First-principles data

compound, space group, method, ratio of the second-greatest to the greatest of the three principal plasma energies, share of sunlight that a flat surface absorbs [%], transmittance of daylight through a film 10 nm thick [%], plasmonic quality −ε1/ε2 at 555 nm, reflectance at 555 nm [%], contrast of the reflectance between polarisations at 555 nm [points]
ordered UGa₁.₅Al₀.₅, "P6₃/mmc, hexagonal", r2SCAN meta-GGA, 0.89, 40, 15.5, 0.06, 60, 0